When outward diffusion of N at the Si/Ti-terminated TiSi(210) surface (axes b < c < a, the most weakly bound atom of an adsorbed layer of 5.1 N atoms/nm² (5 per cell), with the others left on the surface, from its most stable site up to 2.15 Å deep to that on the surface) is calculated with BEEF-vdW on rescaled rev-vdW-DF2 geometries (remark: not checked against measurements), the overall energy barrier without zero-point correction is 0.76 eV. When the reaction O-H* + InMe2(dmp) → O-InMe2* + NMe2Pr (first ligand exchange; dmp = 3-dimethylaminopropyl) on hydroxylated bixbyite In2O3(111), OH_br density = 3.4 nm⁻² (br = bridging) (lateral cell area of 1.78 nm²) is calculated with HSE06-D3(BJ)//r2SCAN+rVV10 (remark: r2SCAN+rVV10 missed its lab check on barriers; a higher saddle may lie on the way; the path ends above the lowest product, and the step's own rise may be far lower), the energetic span of the reaction path, desorption included (largest rise from any state to a later one) is 0.93 eV. When inward diffusion of P at the Si/Ti-terminated C54-TiSi2(131) surface (axes a < b < c, 1.4 P atoms/nm², from its most stable site on the surface to that up to 2.15 Å deep) is calculated with BEEF-vdW on rescaled rev-vdW-DF2 geometries (remark: not checked against measurements; the saddle leads to a state with a displaced host atom), the overall energy barrier without zero-point correction is 4.09 eV. When the etch step *Pt + *OH + HBr(g) → *Pt-Br + H2O(g) (HBr turning OH into H2O; once the site has reacted with 1 HBr) on Pt(111) with 0.25 ML O in fcc hollow sites (2×2) (A = 1.07 nm² per surface cell) is calculated with r2SCAN+rVV10 (remark: not checked against measurements; a higher saddle may lie on the way; its electronic state is in doubt; no saddle was found; the barrier from the intact adsorbed state is unknown), the effective barrier including desorption, defined as the largest rise from any state to a later state is 0.50 eV. When outward diffusion of N at the stepped Ru(10-15) surface (the most weakly bound atom of an adsorbed layer of 9.9 N atoms/nm² (10 per cell), with the others left on the surface, from its most stable site up to 2.15 Å deep to that on the surface) is calculated with r2SCAN+rVV10 on rescaled rev-vdW-DF2 geometries (remark: not checked against measurements; the saddle leads to a state with another adatom moved), the overall energy barrier without zero-point correction is 1.60 eV. When outward transport of fluorine atoms at the ZrSi2 (021) facet terminated by silicon (c < a < b setting, F coverage 1.6 nm⁻², lowest-energy subsurface site (depth ≤ 2.58 Å) → lowest-energy surface site) is calculated with rev-vdW-DF2 (remark: not checked against measurements), the overall energy barrier without zero-point correction is 0.40 eV, the zero-point energy (ZPE) contribution to the activation barrier is -0.01 eV and the preexponential factor A at 300 °C is 4.2e+12 s⁻¹. When outward diffusion of B at the ferromagnetic Ni(111) surface (B areal density 2.1 nm⁻², from the energetically preferred site 2.15–4.3 Å below the surface to that in the top 2.15 Å) is calculated with BEEF-vdW on rescaled rev-vdW-DF2 geometries (remark: not checked against measurements), the overall energy barrier without zero-point correction is 1.39 eV. We ran rev-vdW-DF2 on Cl diffusion into the Cu(100) surface (chlorine at 1.7 atoms/nm², surface-to-subsurface, from the lowest-energy surface site to the lowest-energy site 2.15–4.3 Å deep) (remark: not checked against measurements; a lower route may have been missed; the saddle leads to a state with a displaced host atom) and found that its overall energy barrier without zero-point correction is 5.72 eV, its zero-point energy (ZPE) contribution to the activation barrier is 0.02 eV and its preexponential factor A at 300 °C is 3.1e+11 s⁻¹.